PBEsol predicts that Si: the Si(001) surface with 1 As, 1 P and 3 H added, structure ba3d0b has an energy referenced to the starting point of 0.00 eV.